Task: estimate the HSE06 on r²SCAN geometries result for an O atom (bonded to 2 Ga and 1 Zn; to 3 Ga and 1 Zn without the defect; 3.55 Å from the defect) at an O vacancy (charge +2; the missing O was bonded to 1 Ga and 2 Zn; nearest metals Ga at 1.8 Å, Zn at 2.6 Å, Zn at 3.0 Å, Zn at 3.3 Å and Zn at 3.5 Å) in amorphous In-Ga-Zn-O (In:Ga:Zn = 1:3:6) (remark: such values missed their lab check; a learned potential made the glass; includes a lasting rearrangement of the glass).
Answer: oxygen-17 quadrupolar coupling C_Q 3.33 MHz

Task: estimate the DFT-PBEsol result for Ce-doped t-ZrO2 (P42/nmc, 6.25% Ce on cation sites) (ε_xx = ε_yy = 0% referred to the polar phase's (111) plane, this phase's own lowest-energy orientation, one SQS realization, Zr30Ce2O64) (remark: not checked against measurements).
Answer: average ion-clamped dielectric constant ε_∞ 5.74

Task: estimate the r²SCAN+rVV10 result for Gd-doped wurtzite Al0.75Sc0.25N with Gd on 12.5% of cation sites (0 GPa, Al30Sc12Gd6N48 quasirandom supercell, single configuration, one polar domain) (remark: not checked against measurements).
Answer: e33 2.46 C/m2, e31 -0.74 C/m2, e15 -0.31 C/m2 and effective thin-film piezoelectric coefficient e31,f -2.21 C/m2

Q: What does DFT-PBEsol give for O-deficient, Ca-doped monoclinic Hf0.5Zr0.5O2 (P21/c), 3.12% of cation sites holding Ca and 1.56% of O sites empty for charge neutrality (ε_xx = ε_yy = +1% referred to the polar phase's (111) plane, this phase's own lowest-energy orientation, one SQS realization, Zr16Hf15CaO63) (remark: not checked against measurements)?
A: The pseudocubic short-axis length is 4.932 Å, the intermediate edge length of the pseudocubic cell is 5.089 Å and the longest edge of the pseudocubic cell is 5.301 Å.